Calculated properties

| formula | symmetry | case | method | result |
|---|---|---|---|---|
| BiSbO3 | R3c | - | DFT-HSE06 | theoretical energy gap 3.96 eV |
| lithium cobalt silicide Li2CoSi3 | P63/mmc | (10-10)-oriented surface, non-spin-polarized | DFT-r2SCAN | WF 3.80 eV |